First-principles data

| formula | symmetry | functional | hole-band spin splitting [meV] | spin-splitting coefficient αVB [eV Å] | spin splitting of the conduction band [meV] | spin-splitting parameter α of the conduction band [eV Å] |
|---|---|---|---|---|---|---|
| CaMgSn | P21/m, No. 11 | r2SCAN with spin–orbit coupling | 0.00 | 0.00 | 0.00 | 0.00 |